First-principles data

formula  symmetry  case  theory  remark  VBM depth below vacuum [eV]  measured
palladium thiophosphate  P-3m1, No. 164  2D form, 2 layers thick  PBE+D3(BJ)  -  6.25  -
boron nitride  P-6m2, No. 187  2D form, 4 layers thick  r²SCAN+rVV10  doubtful  6.10  -
ordered In0.5Ga0.5N  Pmn2_1, No. 31  (1 0 0)-oriented surface, film thickness 10.2 Å  PBE  -  5.45  -
ordered PbSe0.625S0.375  -  2D form  optB88-vdW  -  4.61  -
3R-molybdenum ditelluride  R3m, No. 160  2D form, 2 layers thick  r²SCAN+rVV10  doubtful  5.09  MoTe2 (P63/mmc): ionisation energy 4.9 eV ((0001) face, photoemission)
S4SbTa  -  2D form  HSE06  -  5.57  -
vacancy-ordered double perovskite potassium hexabromoplatinate  Fm-3m, No. 225  (1 1 1)-oriented surface, film thickness 6.1 Å  HSE06@PBE  -  7.14  -
t-hafnia  -  (1 0 0)-oriented surface, film thickness 5.3 Å  LDA  -  4.89  -
ordered Hg0.8Zn0.2Se0.2Te0.8  R3m, No. 160  (11-20)-oriented surface, film thickness 9.0 Å  r2SCAN  -  5.21  -
BiS3Sb  -  2D form  HSE06  -  6.33  -
ordered InP0.5As0.5  R3m, No. 160  (11-20)-oriented surface, film thickness 4.3 Å  PBE+D4  -  5.22  -
WMoS4  -  sheet  HSE06  -  6.24  -